Simulation summary

We ran PBEsol on r²SCAN+rVV10 geometries on perovskite BaZrO3 with 1 Zn for Zr and 2 Nb for Zr in 8 formula units (lowest arrangement found, stress-free, space group P4/m, pseudocubic axes a ≤ b ≤ c) (remark: not checked against measurements; its symmetry isn't settled) and found that its site-averaged aa component of the Ba Born effective charge tensor is 2.75 e, its ⟨Z*bb⟩ of Ba is 2.78 e, its average c-axis Born charge of barium is 2.78 e, its site-averaged aa component of the Zn Born effective charge tensor is 2.79 e, its ⟨Z*bb⟩ of Zn is 2.99 e and its average c-axis Born charge of zinc is 2.99 e.
We ran B3LYP-D4/C-PCM on the cleavage of the Si-O bond of Si(SiH3)3-OH, a cluster model of silicon, by H₂O in aqueous solution (associative pathway in pure water, 3 extra explicit H2O) (remark: this method missed its lab check) and found that its Gibbs free energy rise ΔG (25 °C, between the two barrier-defining points of ωB97M-V) is 114.4 kJ mol⁻¹.
We ran r²SCAN with half a core hole on an O atom (of a hydroxyl; neighbours In at 2.15 Å (which has 5 O), In at 2.20 Å (6 O), In at 2.25 Å (6 O); H at 0.986 Å; 0.99 Å from the defect) at interstitial H (charge +1; as a hydroxyl; nearest metals In at 2.5 Å, In at 2.7 Å, Ga at 2.7 Å, In at 2.7 Å and In at 2.9 Å) in non-crystalline In-Ga oxide of metal composition In:Ga = 2:1 (spectral broadening 1 eV, measured ZnO peak used as the energy calibration standard) (remark: not checked against measurements; a learned potential made the glass) and found that its O K-edge XAS peak cross-section (1st of 3 peaks) is 0.94 Mb, its O K-edge absorption cross section at the 2nd of 3 peaks is 1.18 Mb and its O K-edge XAS peak height (absolute cross section, 3rd of 3 peaks) is 1.13 Mb.
When CH3NH2* → CH3NH* + H* on Si/Ti-terminated Ti5Si3(0001) is calculated with harmonic transition-state theory on optB88-vdW//rev-vdW-DF2 (remark: the same calculation in rev-vdW-DF2 missed its lab check on barriers; the program warned about an electronic state), the log10 kf(200 °C) in s⁻¹ is 6.5, the log10 kf(300 °C) in s⁻¹ is 7.6, the log10 kf(400 °C) in s⁻¹ is 8.4, the log10 of the reverse rate coefficient in s⁻¹ per surface site at 300 °C, for unit coverages of the reacting species is -8.2 and the log10 of the reaction probability per gas-surface collision at 300 °C is 0.0.
When an N dangling bond (backed by two Si) with added F (charge 0; 2.1 Å into the amorphous SiO2 from the interface; nearest its centre are F at 0.7 Å, N at 0.7 Å and Si at 2.1 Å) in a stack of SiO2/Si(001) structure after nitridation is calculated with PBEsol on HSE06 geometries (remark: atoms' shifts narrowly missed their lab check; one small model of the interface), the Si 2p ΔBE due to the defect (initial state, single atom, r = 3.4 Å from the defect centre) is -0.11 eV, the Si 2p ΔBE due to the defect (initial state, single atom, r = 3.5 Å from the defect centre) is 0.05 eV, the Si 2p ΔBE due to the defect (initial state, single atom, r = 3.6 Å from the defect centre) is -0.10 eV and the Si 2p ΔBE due to the defect (initial state, single atom, r = 4.0 Å from the defect centre) is -0.05 eV.
When a free-standing (001) film of 6 cation layers cut from antipolar orthorhombic (Pbca) HfO2 (indexed on a 10.0 × 5.2 × 5.0 Å cell, bare) is calculated with r²SCAN on r²SCAN+rVV10 geometries (remark: not checked against measurements; it may have no barrier to the lower form; only metastable), the γ_surf (mean of both faces) is 1.93 J/m^2, the relative energy ΔE referenced to monoclinic P21/c bulk is 565.1 meV per cation and the absolute vacuum-level difference between the two surfaces is 0.00 eV.
We ran r²SCAN on a Ga atom (bonded to 4 O; 2.30 Å from the defect) at an O vacancy with one H 3.7 Å away (charge -1; as H on metal; the missing O was bonded to 2 Ga and 1 Zn; the metals nearest to the vacant site are Zn at 1.4 Å, In at 1.9 Å, Zn at 2.3 Å, Ga at 3.0 Å and Zn at 3.3 Å) in amorphous InGaZnO_x (In/Ga/Zn molar ratio 1/1/2) (remark: not checked against measurements; a learned potential made the glass; metals trap two of the electrons, and in HSE06 such forms are almost never as stable as charge +1; without the cell's charged background, about 0.2 eV higher per unit of positive charge; with the core hole its sign may differ) and found that its initial-state Ga 1s core-level binding energy shift relative to the Ga average in the defect-free film is -0.09 eV and its Ga 1s binding energy shift in the initial-state approximation, relative to the same atom without the defect is 0.17 eV.
When a Ga atom (neighbours O at 1.86, 1.88, 1.89, 1.94 and 2.14 Å; nearest metal Zn at 2.94 Å; 4.63 Å from the defect) at an O vacancy holding one H (charge 0; as H on metal; the missing O was bonded to 3 Ga; nearest metals Ga at 1.7 Å, Ga at 1.9 Å, Ga at 2.3 Å, Zn at 3.4 Å and Zn at 3.7 Å) in non-crystalline Ga-Zn oxide of metal composition Ga:Zn = 1:2 is calculated with HSE06 on r²SCAN geometries (remark: not checked against measurements; a learned potential made the glass; it may ionize in a larger cell; this method's Ga and In couplings were 30 to 70% too small in two measured radicals; the isotropic part lacks core polarization; this form is never the stable one in HSE06), the ⁶⁹Ga isotropic hyperfine coupling constant is 144 MHz, the ⁶⁹Ga hyperfine tensor principal component with the smallest absolute value is 140 MHz, the principal ⁶⁹Ga hyperfine coupling constant of intermediate magnitude is 140 MHz and the ⁶⁹Ga hyperfine principal value (largest in magnitude) is 152 MHz.
When V_O near an interface of ZrO2/SiO2/Si(001) (0.1 Å on the a-SiO2 side of interface 3, the second one between SiO2 and ZrO2, site bonded to 3 Zr atoms) is calculated with HISS (remark: one site in one model; shallow levels aren't counted), the energetically favored charge state with EF at the VBM of silicon is 1 e and the stable charge state at the Si CBM is 0.00 e.
We ran r²SCAN on r²SCAN+rVV10 geometries on a slab model of the orthorhombic Pca21 Hf0.5Zr0.5O2 (001) surface (free-standing, 8 cation layers) (polarization along the c axis, alternating Hf/Zr layers, per 26 Å² surface cell: 2 adsorbed H2O per side, 1 H⁺ moved from the positive to the negative side) (remark: not checked against measurements; rough, as the bare film leaves this phase) and found that its H2O adsorption energy per cell relative to the bare film (negative = favorable) is -5.590 eV.
We ran r²SCAN+rVV10 on HNMe2 adsorbed on α-quartz SiO2(0001) with 9.7 F per nm² (intact molecule, surface coverage 0.70 nm^-2) (remark: not checked against measurements) and found that its adsorption energy, negative when adsorption is favourable is -0.94 eV.
When Er at the Si position in zircon (ZrSiO4) (dopant-favourable growth limit, (Δμ_Er, Δμ_Si) = (-8.2, -7.11) eV with respect to the elements) is calculated with r²SCAN with HSE06 band edges + a polaron self-interaction correction (remark: not converged with the cell's size; the guest's 4f shell is frozen; not checked against measurements), the formation energy in the 0 charge state with the Fermi level at the valence band maximum is 5.37 eV.
We ran r²SCAN on B on Cu's site in amorphous Cu50Ta50 (mean over sites) (remark: a learned potential made the glass) and found that its Bader charge on the B atom is -1.02 e, its volume of the Bader basin of B is 11.5 Å3, its magnetic moment per B atom is 0 Bohr magnetons and its NN distance around B is 2.17 Å.
We ran HSE06 on r²SCAN geometries on an H atom (of a hydroxyl; nearest O at 0.995 and 1.73 Å; its O has Zn at 2.05 Å (which has 5 O), In at 2.15 Å (5 O), In at 2.21 Å (5 O)) at interstitial H (charge -1; as a hydroxyl; nearest metals In at 2.5 Å, In at 2.5 Å, Zn at 2.5 Å, In at 2.6 Å and In at 2.7 Å) in amorphous InGaZnO_x (In/Ga/Zn molar ratio 5/1/3) (remark: such values missed their lab check, which had only other elements; a learned potential made the glass; it may ionize in a larger cell; metals trap two of the electrons, and in HSE06 such forms are almost never as stable as charge +1; includes a lasting rearrangement of the glass) and found that its ²H quadrupole coupling constant C_Q is 0.200 MHz and its electric field gradient asymmetry parameter is 0.04.
We ran rev-vdW-DF2 on r²SCAN+rVV10 geometries on the reaction Ge-Se + H2S → Ge-SH + H-Se of one molecule with one Ge-Se bond in glassy GeSe2 (single 2.4 Å bond picked for low TS energy, attacked Ge 4-fold coordinated by Se, leaving Se 2-fold coordinated by Ge, bond angle at that Se 81°) (remark: not checked against measurements; a learned potential made the glass) and found that its relative energy ΔE of the reactant complex (free gas + empty glass = 0) is -0.45 eV.
When gaseous WOCl3(py) (name: trichlorooxo(pyridine)tungsten) is calculated with ωB97M-V//ωB97X-D3(BJ) (remark: not checked against measurements), the adiabatic electron affinity (EA_a) is 1.86 eV.
When B on Ga's site in GaAl7N8 [Cm] (an ordered alloy) is calculated with DD-RSH-CAM, the donor level (+1/0) above Ev is 1.27 eV and the donor level (+1/0) below Ec is 4.71 eV.
When the reaction in water of the H2F3⁻ anion with the silicon nitride model compound Si(NH2)2(OH)-N(SiH3)2 to break the Si–N bond (associative pathway, 3 additional explicit waters, etchant concentration 1 mol/L) is calculated with LC-ωPBE-D3(BJ)/SMD//B3LYP-D4 (remark: this method missed its lab check), the G_rel of the reactant complex (RC) at 25 °C, with the infinitely separated reactants set to zero is 0.2 kJ mol⁻¹, the Gibbs free energy of the first transition state (Si-F bond formation and H transfer) relative to the separated reactants at 25 °C is 35.6 kJ mol⁻¹, the relative Gibbs energy of intermediate 1 (adduct, 25 °C, separated reactants = 0) is -24.4 kJ mol⁻¹, the free energy at 25 °C of the second activated complex (2 hydrogen transfers) relative to the sum of the individual reactant free energies is -5.8 kJ mol⁻¹, the ΔG(IM2) relative to isolated reactants (adduct, T = 25 °C) is -35.8 kJ mol⁻¹ and the Gibbs free energy of the third intermediate (adduct) relative to the separated reactants at 25 °C is -80.5 kJ mol⁻¹.
We ran ωB97M-V/C-PCM//B3LYP-D4 on the aqueous cleavage of the Zn-O bond of Zn(OH)(H2O)2-OZn(OH)(H2O)2 (a cluster model of an oxide of In, Ga, Zn or Sn, such as IGZO or ITO) by HF2⁻ with NH4⁺ (with 3 extra explicit solvent waters and 1 molar etchant (already assembled), an alternative to the lowest-lying pathway found, new ligand first attaches to the metal center) (remark: this method missed its lab check; the metal has fewer neighbors than in many solids, so may react far more easily than its film; the metal may hold too few waters; ωB97M-V's barriers on metals are below measured ones; forms with a further bridge, which can be much lower, were left out) and found that its Gibbs free energy barrier at 25 °C (largest rise from the reactants or any preceding minimum) is 74.2 kJ mol⁻¹.
When BF3 adsorbate on the clean (111) surface of palladium (intact molecule, surface coverage 0.95 nm^-2) is calculated with vdW-DF2 (remark: the same calculation in r2SCAN+rVV10 missed its lab check), the adsorption energy, negative when adsorption is favourable is -0.22 eV.
When Nb on Zn's site in zinc-blende ZnS [F-43m] is calculated with r²SCAN with HSE06 band edges (remark: a further charge may be stable), the most positive thermodynamically stable charge state is 3 e and the lowest stable defect charge state is 0.00 e.
When H loss from adsorbed AlH(CH3)2 to give Al(CH3)2* and H* on the Al/Sc termination of Al3Sc(111) after preadsorption of 8.6 Cl atoms nm⁻² (in-plane cell area 1.16 nm²) is calculated with harmonic transition-state theory on rev-vdW-DF2 (remark: this method missed its lab check on clean surfaces' barriers; the saddle has no imaginary mode on a rigid slab; the layer rearranges into a higher form than its reference, and a lower one may exist; any barrier to entering the layer is left out), the log10 γ (reaction probability per gas-phase collision with the surface, no blocking by the layer, 300 °C) is 0.0.
We ran r²SCAN+rVV10 + harmonic transition-state theory on rescaled rev-vdW-DF2 geometries and vibrations on inward diffusion of P at the Si-terminated C54-TiSi2(111) surface (axes a < b < c, 1.5 P atoms/nm², from its most stable site on the surface to that up to 2.15 Å deep) (remark: not checked against measurements; the clean surface is partly reconstructed; the saddle leads to a state with a displaced host atom) and found that its log₁₀ k (T = 200 °C, k in s⁻¹) is -19.6, its log₁₀ k (T = 300 °C, k in s⁻¹) is -14.0 and its log₁₀ k (T = 400 °C, k in s⁻¹) is -10.1.
When an O atom (bonded to 2 In and 1 Zn; 3.75 Å from the defect) at an O vacancy holding two H (charge 0; as two H on metals; the missing O was bonded to 2 In and 2 Zn; nearest metals In at 2.2 Å, In at 2.2 Å, Zn at 2.4 Å, Zn at 3.1 Å and Zn at 3.1 Å) in amorphous InGaZnO_x (In/Ga/Zn molar ratio 2/1/3) is calculated with r²SCAN (remark: such values missed their lab check; a learned potential made the glass), the ¹⁷O quadrupolar coupling constant C_Q is 4.95 MHz and the electric field gradient asymmetry parameter is 0.23.